DFT results

Compound, Case, Method, Remark, "In 3d5/2 binding energy (referenced to the vacuum level of the adsorbate-free surface, calibrated to one measured line) [eV]"
bixbyite (Ia-3) In₂O₃ with a hydroxylated (111) face carrying bridging OH at an areal density of 3.4 nm⁻², "surface In atom (bonded to 5 O, and to N of the adsorbate; 1.6 Å below the adsorbate-free surface's top heavy atom) beside the adsorbed product of the step O-H* + SiH(NMe2)3 → O-SiH(NMe2)2* + HNMe2, adsorbate coverage of 0.56 per nm²", HSE06 ΔSCF on r2SCAN+rVV10 geometries, "its lab check passed, but had no case like this; its calibration, in a metal, may not carry over; the product may have lower forms", 448.53